- (010) AgBaF5 surface (P-1), t_film = 13.5 Å: r2SCAN E_surf 0.46 J m-2
- Al2GaPdLa, (100)-oriented slab, ~9 Å slab cut parallel to {100} of the tetragonal parent structure, with Tl occupying the outermost Al sites: PBEsol+DMFT calculated band gap 0.00 eV